Computed values

Crystal & System & Method & Remark & Shortest Al(adsorbate)-Cu(surface) bond length [Å] \\
\hline
AlI3 adsorbate on the clean (111) surface of copper & molecularly adsorbed at 1.14 per nm² & vdW-DF2 & partly dissociated, with a bond stretched by over 18% & 2.62 \\